## underdense amorphous InGaZnO₄ of density 5.24 g/cm³, In atom (neighbours O at 2.10, 2.11, 2.12, 2.14 and 2.17 Å; nearest metal Ga at 3.13 Å; 4.79 Å from the defect) at an O vacancy (charge +1; the missing O was bonded to 2 Ga and 2 Zn; nearest metals Ga at 1.7 Å, Zn at 2.1 Å, Zn at 2.3 Å, Ga at 2.6 Å and Zn at 3.5 Å)
LAK on r2SCAN geometries results
remark: not checked against measurements; a learned potential made the glass; the structure isn't a minimum in HSE06; the isotropic part lacks core polarization; this form is never the stable one in HSE06
isotropic ¹¹⁵In hyperfine coupling: 135 MHz
principal ¹¹⁵In hyperfine value (smallest in size): 131 MHz
principal ¹¹⁵In hyperfine value (middle in size): 131 MHz
principal ¹¹⁵In hyperfine value (largest in size): 143 MHz